{"formula": "cubic boron arsenide", "case": "biaxially strained by +1% in the (001) plane", "xc": "LDA (VWN)", "electron band mass [m_0]": 0.30}
{"formula": "tetragonal AlB2N2P", "sg": "I-4m2, no. 119", "xc": "rev-vdW-DF2", "electron band mass [m_0]": 0.36}
{"formula": "tetragonal ScGaAlN3", "sg": "I4mm, no. 107", "case": "shear strain of +4.5% between the [110] and [001] directions", "xc": "DFT-LDA", "remark": "doubtful", "electron band mass [m_0]": 0.24}
{"formula": "tetragonal BaO2", "sg": "I4/mmm", "xc": "WC", "electron band mass [m_0]": 0.56}
{"formula": "tetragonal GaAl2As2Sb", "sg": "I-4m2, no. 119", "xc": "r2SCAN meta-GGA", "electron band mass [m_0]": 0.19}
{"formula": "nitratine (sodium nitrate)", "sg": "R-3c, no. 167", "xc": "DFT-LDA", "electron band mass [m_0]": 2.51}
{"formula": "Li3Sb", "sg": "Fm-3m", "case": "+1.6% biaxial strain in the (001) plane", "xc": "DFT-LDA", "electron band mass [m_0]": 0.39}
{"formula": "tetragonal ordered In0.5Al0.5P", "sg": "P-4m2, no. 115", "case": "(100) plane strained biaxially by +2.4%, remaining dimensions unchanged", "xc": "PBE+D3(BJ)", "electron band mass [m_0]": 0.14}